Simulation summary

crystal & space group & system & theory & remark & result \\
\hline
SnGe & Imm2 & +2.25% shear, axes [010] and [100] & PET-MAD-S 1.6+D3(BJ) (machine-learned potential) & without LO-TO splitting & highest Γ-point phonon frequency 250 cm-1 \\
Li$_{2}$ReBr$_{2}$Cl$_{4}$ & P-1 & - & PBEsol+SOC & not the ground state; doubtful & hole effective mass m$_{h}$* harmonically averaged over directions 1.932 m_0 \\